Calculated properties

1. In₂Ga₂N₃As in Pmm2, No. 25: hybrid DFT (HSE06) lowest ω_opt(Γ) (< 0 if imaginary) 60.91 1/cm
2. TiNiAgAl in F4̄3m, No. 216, at 8 GPa: DFT (r2SCAN) lowest ω_opt(Γ) (< 0 if imaginary) 126.2 1/cm